- Ru in P63/mmc, B migration by the interstitial mechanism: RPBE on rescaled r²SCAN geometries (remark: the same calculation in r2SCAN missed its lab check on diffusivities) classical energy barrier to three-dimensional migration (no ZPE) 1.90 eV, 3D diffusion barrier with r2SCAN zero-point correction 1.86 eV
- SiMe3Cl adsorbed on fluorinated β-Ga2O3(010), with 2.9 terminal F and 8.7 bridging F per nm², coverage 0.73 per nm², reacted: split into SiC3H9 (on F) and Cl (on Ga), 1 Si-Cl bond opened: HSE06-D3//r²SCAN+rVV10 (remark: not checked against measurements; the surface is metastable, as it has a lower form; other products may be lower) energy change on reactive adsorption of the gas-phase molecule (negative if exothermic) -1.93 eV
- SiH2SiH2 on the mixed nickel/silicon-terminated NiSi (111) surface: RPBE//rev-vdW-DF2 (remark: the same calculation in rev-vdW-DF2 missed its lab check) formation energy w.r.t. SiH4(g) + H2(g) -0.63 eV
- hydrogen-terminated 4H-SiC(0001) surface with one H bonded to each topmost Si, reaction Si-H* + MoOCl4 → Si-Cl* + MoHOCl3, 0.98 nm² cell, gas at 10 Pa: transition-state theory on rev-vdW-DF2//r²SCAN+rVV10 (remark: this method missed its lab check on sticking probabilities; an electron probably moves on adsorption; on the hexagonally stacked one of this polytype's two terraces; with estimated vibrations) log10 of the net turnover frequency in s⁻¹ at 150 °C, neglecting competing reactions -17.7, log10 of the net turnover frequency in s⁻¹ at 250 °C, neglecting competing reactions -14.4, log10 of the net turnover frequency in s⁻¹ at 350 °C, neglecting competing reactions -12.1, log10 of the net turnover frequency in s⁻¹ at 450 °C, neglecting competing reactions -10.5
- O-atom loss on electron ionization of gaseous MoOCl(NH2) (products: MoCl(NH2)⁺ + O + 2 e⁻): ωB97M-V//ωB97X-D3(BJ) (remark: not checked against measurements; a ground state's spin is unsure) 0 K thermochemical limit for the reaction 14.09 eV
- amorphous SiO2 with 4.1×10¹⁴ OH/cm², reaction [C4H7O2]* + Ru(EtCp)2 → EtCp* + [C4H7O2]Ru(EtCp) (Ru(EtCp)2 = bis(ethylcyclopentadienyl)ruthenium) at a full inhibitor layer of butanoic acid (bound by nPrCOOH + OH* → C4H7O2* + H2O; 3.4 per nm²), less one molecule per cell,, 1.45 nm² cell: r²SCAN+rVV10 (remark: not checked against measurements; from a constrained structure, not a true saddle; one patch of a glass that a learned potential made; the slab has a lower form) TS energy relative to separated reactants 3.19 eV, ΔE‡ (from the adsorbed state) 4.00 eV
- bare Cu(111), reaction C2H3O2* + H2O → AcOH + OH* at a full inhibitor layer of acetic acid (bound by AcOH → C2H3O2* + ½ H2; 6.7 per nm²), 1.48 nm² cell, gas at 10 Pa: transition-state theory on optB88-vdW//r²SCAN+rVV10 (remark: r2SCAN+rVV10 missed its lab check on layers' densities and losses; includes a rearrangement of the surface; other bonds change too) log10 of the net turnover frequency in s⁻¹ at 150 °C, neglecting competing reactions -2.1, log10 of the net turnover frequency in s⁻¹ at 250 °C, neglecting competing reactions -1.4, log10 of the net turnover frequency in s⁻¹ at 350 °C, neglecting competing reactions -1.1, log10 of the net turnover frequency in s⁻¹ at 450 °C, neglecting competing reactions -0.9
- Sn-doped monoclinic HfO2 (P21/c) with 6.25% of cation sites substituted, clamped to the polar phase's (111) plane at -2% biaxial strain, in its own lowest orientation, one quasi-random Hf30Sn2O64 cell: LDA (remark: not checked against measurements; the monoclinic phase is strongly distorted) minimum pseudocubic lattice parameter 4.975 Å, bpc (apc ≤ bpc ≤ cpc) 5.101 Å, longest pseudocubic lattice constant 5.295 Å
- bare (2×1) surface of three epitaxial Ge layers on Si(001), reaction SiHCl3(g) → SiHCl2* + Cl* (dissociative adsorption; the two halves go to the two atoms of one dimer) at whichever two nearby dimer atoms give the lowest path (bare Ge and bare Ge), 2.36 nm² cell: transition-state theory on HSE06-D3(BJ)//r²SCAN+rVV10 (remark: r2SCAN+rVV10 missed its lab check on barriers) base-10 logarithm of the per-site rate (s⁻¹, per free site) of barrier crossing from the gas at 1 Torr and 400 °C 1.4, base-10 logarithm of the per-site rate (s⁻¹, per free site) of barrier crossing from the gas at 1 Torr and 600 °C 1.3, base-10 logarithm of the per-site rate (s⁻¹, per free site) of barrier crossing from the gas at 1 Torr and 800 °C 1.3, base-10 logarithm of the per-site rate (s⁻¹, per free site) of barrier crossing from the gas at 1 Torr and 1000 °C 1.3, log10 of the surface reaction rate constant in s⁻¹, starting from the adsorbed state, at 400 °C 8.6, log10 of the surface reaction rate constant in s⁻¹, starting from the adsorbed state, at 600 °C 9.3
- free pair of neutral aluminum and hafnium atoms, lowest electronic state found, spin-unrestricted: scalar-relativistic r²SCAN total spin squared ⟨S²⟩ at an interatomic distance of 2 Å 0.86, total spin squared ⟨S²⟩ at an interatomic distance of 2.2 Å 4.26, total spin squared ⟨S²⟩ at an interatomic distance of 2.4 Å 4.20
- the reaction H2* → 2 H* on Rh(111) precovered with 2.5 (EtCp) per nm², 1.57 nm² cell: optB88-vdW//rev-vdW-DF2 (remark: the same calculation in rev-vdW-DF2 missed its lab check on clean surfaces' barriers; an adsorbed state may be short-lived; it may split as it lands) barrier height from the adsorbed reactant to the transition state 0.13 eV
- Cu occupying Mo sites at the coincidence-lattice interface of tetragonal MoSi2(110) against Ti-terminated TiN(111), one solute atom per 0.71 nm², matched at 4:9 surface cells, rotated by 0.1°, TiN strained by 0.9% and 0.6%: r2SCAN (remark: this method missed its lab check; an idealized interface, with no sites tried inside the TiN; the conductor would break within itself first) free-surface minus interface segregation energy per solute atom (Rice-Wang, negative = embrittling), with the solute on the MoSi2 fracture surface -0.74 eV, change in ideal work of separation per unit area on solute segregation, solute remaining on the MoSi2 surface -0.17 J/m²
- monoclinic ZrO2 in P21/c, Ti on Zr's site, charge +2, spin 1, about C1 symmetry, nucleus: Zr with 7 O at 2.02 to 2.33 Å, 2.33 Å from the atom with the most spin: HSE06 (remark: hardly checked against measurements for such a metal; a lower, rearranged state exists; the isotropic part lacks core polarization) anisotropic component (A∥ − A_iso)/2 of the ⁹¹Zr hyperfine tensor -0.20 MHz
- pristine (100) surface of TiN, acetylacetone (enol) adsorbed, 1.16 nm² cell: rev-vdW-DF2//r²SCAN+rVV10 (remark: not checked against measurements) molecular adsorption energy (negative if bound) -1.70 eV
- bare CoSi2(111) slab whose topmost trilayer is Si–Co–Si, C atom (bonded to F, and to 3 Si of the surface) of intact adsorbed CF, coverage 0.91 per nm²: r²SCAN ΔSCF on r²SCAN+rVV10 geometries (remark: not checked against measurements; at best metastable, as a reacted form is lower; a bond of the surface opens) ΔEB(C 1s) relative to C bound to 4 H in CH4(g), with the adsorbate-free work function φ added to the Fermi-referenced EB -0.97 eV, initial-state C 1s binding energy shift (vs. C bound to 4 H in gaseous CH4, work function of the adsorbate-free surface added) 3.89 eV, final-state (FS) term of the C 1s CLS (ref. C bound to 4 H in CH4 gas, adsorbate-free surface WF added) -4.86 eV
- a free-standing (011) film of 7 cation layers cut from antipolar orthorhombic (Pbca) HfO2, indexed on a 10.0 × 5.2 × 5.0 Å cell, bare: r²SCAN on r²SCAN+rVV10 geometries (remark: not checked against measurements) E_surf (mean of both faces) 1.91 J/m², energy with respect to the bulk monoclinic (P21/c) phase 660.6 meV per cation, total energy of the corresponding bulk phase relative to the bulk m-phase (P21/c) 44.1 meV per cation, abs. face-to-face vacuum-level offset 0.00 eV